{"compound": "thermal ALD of MoSi2 on Si-terminated hexagonal MoSi2(10-11) from MoH2Cp2, then Si2Cl6, then H2", "system": "doses: 10 Pa for 2 s then 100 Pa for 10 s then 100 Pa for 10 s, with 5 s purges", "method": "a mean-field microkinetic model on optB88-vdW//rev-vdW-DF2 (worse than guessing on published processes)", "remark": "this model missed its lab check; growth from the precursor alone may be false; the model has no sink for the precursor's carbon, so any that stays limits growth; no growth of MoSi2, with solid C favoured; that may be false, as this functional puts deposition too far uphill", "net Mo atom uptake per ALD cycle at 200 °C [atoms/nm²]": 0.00, "net Si atom uptake per ALD cycle at 200 °C [atoms/nm²]": 0.00, "net Mo atom uptake per ALD cycle at 300 °C [atoms/nm²]": 0.0087, "net Si atom uptake per ALD cycle at 300 °C [atoms/nm²]": 0.00}